Calculated properties

r2SCAN with HSE06 band edges gives a Pt₂Si/GaSb (110) stack (remark: this method failed a lab check: a barrier's change between two contacts on one III–V crystal; this method failed a lab check: a barrier's change between two nitrides or other such compounds on Si or Ge) an n-type Schottky barrier height of 0.25 eV and a p-type Schottky barrier height of 0.28 eV.
r2SCAN+rVV10 with HSE06 band edges predicts that BaSb₂O₆ (101̄2) deposited on SrMnO₃ (100) has an Ev(BaSb₂O₆) - Ev(SrMnO₃) of -1.44 eV and an Ec(BaSb₂O₆) - Ec(SrMnO₃) of 1.47 eV.